- Ag3Bi in Pmmn, #59, in the Ag3Sb lattice: r2SCAN computed electronic band gap 0.00 eV
- As6In7N in R3, #146: PBEsol atomic volume 25.9 Å^3/atom
- Br2CsI in P63/mmc, #194: r2SCAN atomic volume 61.8 Å^3/atom
- O8Se3Te in Ama2, #40, uniaxial [010] strain of -3%, laterally clamped: rVV10 lowest zone-centre optic mode frequency (negative when imaginary) -34.37 cm^-1